Calculated properties

## clean (-111) face of HfO<sub>2</sub> in the monoclinic phase, N atom (in C8H24N4Ta; bonded to 2 C and Ta, and to Hf of the surface; one of 2 alike) of the adsorbed product of the step Ta(NMe2)5 → Ta(NMe2)4* + NMe2*, surface coverage 0.76 nm⁻²
r²SCAN+rVV10 results
remark: the product may have lower forms
N-C bond distance: 1.47 Å
N-Ta bond distance: 2.16 Å
interatomic distance of the N-Hf bond (adsorbate to substrate): 2.33 Å
perpendicular height above the outermost heavy atom of the adsorbate-free substrate: 1.4 Å

## gas-phase reaction InMeCl2 → InCl2 + Me
a collision-limit estimate on CCSD(T)//PBE0-D3(BJ) results
remark: not checked against measurements
log10 of an upper bound on the high-pressure rate constant in s⁻¹ at 200 °C: -11.4
log10 of an upper bound on the high-pressure rate constant in s⁻¹ at 300 °C: -6.3
log10 of an upper bound on the high-pressure rate constant in s⁻¹ at 400 °C: -2.7